Calculations on a (11$\bar{2}$0)-oriented WMoN$_2$ surface [P$\bar{6}$m2] (5.7 Å film) with PBE (remark: doubtful: it includes the strain energy of another functional's geometry) yield an E$_{surf}$ of 1.86 J/m^2. Calculations on a (110)-oriented gamma-CuBr surface (8.1 Å film) with PBEsol+D3(BJ) yield an EA of 3.76 eV. With PBE, we obtain for K$_4$BrCl$_3$ [Im$\bar{3}$m] an effective mass of electrons of 0.39 m_e. Calculations on chalcopyrite MgSnAs$_2$ [I$\bar{4}$2d] with PET-OMat-S+D3(BJ) (machine-learned potential) yield a V/N of 27.5 Å3/atom. Calculations on monoclinic Zn$_3$MgSSeTe$_2$ [Pm, No. 6] with PBEsol yield an effective mass of electrons of 0.13 m_e. Calculations on Bi incorporated on the Se sublattice (BiSe) (site 6 of 6) in SnGe$_7$Se$_8$ [Cm] (1 in 16) with PET-OMat-S (machine-learned potential) (remark: doubtful: it includes the strain energy of another functional's geometry) yield an energy of substitution of 1.56 eV. Calculations on Cs$_4$HfZrI$_7$Br$_5$ [P1] with HSE06@PBE yield a theoretical bandgap energy of 3.08 eV. Calculations on a (0001)-oriented corundum-type In$_2$O$_3$ surface (14.5 Å film) with HSE06@PBE yield an ionization energy of 7.54 eV. Measurements on In2O3 (Ia-3) find an ionisation energy of 8.15 eV. With r2SCAN+D3(BJ), we obtain for Ga2TeSe [Cm] a V/N of 27.5 Å3/atom. With SCAN, we obtain for Si incorporated on the Ge sublattice (SiGe) in MnP-type PdGe (25% Si) a density of electronic states g(E) within roughly 0.4 eV on either side of the Fermi level of 0.268 states/eV per atom. Calculations on a neutral In-on-Ga antisite (next to 3 As and 1 P) in In2GaPAs2 [P1] (24-atom cell, from the pure elements) with PBEsol+D3 (remark: doubtful: it includes the strain energy of another functional's geometry) yield a formation energy of 0.01 eV. Calculations on a neutral Ba vacancy (VBa) in Ba$_2$ZrHfO$_6$ [P4/mmm] (30-atom cell) with PBEsol (remark: doubtful: the moment doesn't fit the electron count, so bands are partly filled on this k-mesh) yield a net spin magnetic moment per cell of 1.705 μB and a maximum local spin moment of 0.159 μB. With HSE06@PBE, we obtain for the (100) surface of MgZnF4 [Cmmm] (6.7 Å film) an EA of 4.39 eV. With PET-OMat-S (machine-learned potential), we obtain for a sheet of BaSrHf2Se12 (remark: doubtful: the cell and its end members may not have kept one structure) an alloy formation energy referenced to the corresponding SrHfSe$_6$ and BaHfSe$_6$ sheets of 1.011 meV/atom. With PBE, we obtain for a (010)-oriented MoP$_2$ surface [Cmc2$_1$] (5.6 Å film) a mean nearest-neighbour distance of 2.294 angstrom, a height difference between the highest and lowest nuclei in the film of 4.553 angstrom and a shortest interatomic distance d$_{min}$ of 2.209 angstrom. Calculations on monoclinic Al$_3$GaInAs$_5$ [Cm] with PBEsol yield a H$_V$ (empirical estimate) of 5.589 GPa, a speed of sound (longitudinal, polycrystalline) of 5.128 km/s, a polycrystalline shear wave velocity of 2.881 km/s and a Debye temperature derived from elastic moduli of 331.6 K.